| crystal | symmetry | system | method | remark | result |
|---|---|---|---|---|---|
| rhombohedral Pd3 S4 | R3̄m | - | r2SCAN+rVV10 | - | net magnetization 0.00 μB per atom |
| cubic Gd₃Ga₅O₁₂ (GGG) | Ia3̄d | - | BEEF-vdW | - | net magnetization 0.00 μB per atom |
| Ti2Ge3Si | C2221 | - | DFT-PBEsol | - | G 100 GPa; modulus of elasticity in tension 240 GPa |
| Sc2SnP | R-3m | - | DFT (r2SCAN) | - | calculated density 4.58 g cm⁻³; energy relative to the most stable decomposition products 31 meV/atom; atomisation energy per atom 4.84 eV/atom; density of states at the Fermi level 0.36 per eV per atom |
| hexagonal Ga1 Ge1 Ti6 | P6̄m2 | - | DFT (r2SCAN) | - | bulk modulus K 131 GPa |
| hexagonal Ba1 Nb1 S3 | P6₃/mmc | - | DFT (r2SCAN) | - | calculated density 4.57 g cm⁻³; energy relative to the most stable decomposition products 19 meV/atom; atomisation energy per atom 5.19 eV/atom; density of states at the Fermi level 0.27 per eV per atom |
| tetragonal Si1 Zr3(2 1 1) slab | P4₂/n | - | DFT (r2SCAN) | - | E_surf 1.97 J/m^2 |
| orthorhombic C2 La1 Na1 O6 | Pmc2₁ | - | r2SCAN+rVV10 | - | calculated density 3.98 g cm⁻³; energy relative to the most stable decomposition products -51 meV/atom; atomisation energy per atom 6.13 eV/atom |
| VFe4Co | P4/mmm | - | DFT (r2SCAN) | - | calculated density 7.78 g cm⁻³; energy relative to the most stable decomposition products 20 meV/atom; atomisation energy per atom 4.81 eV/atom; density of states at the Fermi level 0.50 per eV per atom |
| trigonal Ba12 La7 Lu1 Nb8 O60 Ti8 | P3m1 | - | DFT (r2SCAN) | - | net magnetization 0.00 μB per atom |
| ScSeS | P-1 | - | r2SCAN+rVV10 | - | volume per atom 21.1 A^3/atom |
| rhombohedral Li1 S2 Sm1 | R3̄m | - | DFT (r2SCAN) | - | ΔEf -2.08 eV/atom |
| orthorhombic Nb1 S1 Se1 | Pnnm | - | r2SCAN+rVV10 | - | ΔEf -1.12 eV/atom |
| tetragonal Ho2 Ni1 Sb4 | P4̄m2 | - | r2SCAN+rVV10 | - | elongation of the equilibrium crystal habit 1; flatness of the Wulff construction 1.083; area fraction of the dominant facet family in the Wulff shape 30 %; weighted surface energy of the Wulff shape 1.09 J/m^2; nanoparticle formation energy (size 5 nm) -0.643 eV/atom; sphericity of the Wulff shape 0.97 |
| HfNi6Si4 | R-3m | (11-20) surface, no spin | DFT-PBEsol | - | work function 4.80 eV |
| cubic As4 Si1 Te8(1 0 0) slab | F4̄3m | - | r2SCAN+rVV10 | - | E_surf 0.25 J/m^2 |
| tetragonal Cu2 Ti3 | I4/mmm | - | r2SCAN+rVV10 | - | net magnetization 0.00 μB per atom |
| Sc7Ni2Te2 | Imm2 | - | DFT (r2SCAN) | - | bulk modulus K 77 GPa |
| tetragonal Fe3 Ni12 Rh1 | P4/mmm | - | DFT (r2SCAN) | - | G 100 GPa; modulus of elasticity in tension 260 GPa |
| cubic Fe1 Ga2 Mn1 | Fm3̄m | non-spin-polarized | DFT (r2SCAN) | - | calculated band gap Eg 0.00 eV |
| SrY2O4 | Pnma | (001) surface | r2SCAN+rVV10 | - | E_vac − E_VBM 5.43 eV |
| hexagonal ordered Hf₀.₇₅Zr₀.₁₂₅Ti₀.₁₂₅(0001) slab | P6̄m2 | - | DFT (r2SCAN) | on the Hf3Ti side of (0001), next to Hf | r2SCAN E_act for H₂O_ads dissociation 0.22 eV |
| CuAu-ordered GaAlAs2 | P-4m2 | (100) surface | HSE06, as a correction to r2SCAN+rVV10 | - | HSE06 ionisation potential (IP) 5.54 eV; depth of the HSE06 conduction band edge below the vacuum level at the most stable surface 3.57 eV |
| Cu6TiMoSe8 | P-42m | - | DFT (r2SCAN) | - | ΔEf -0.54 eV/atom |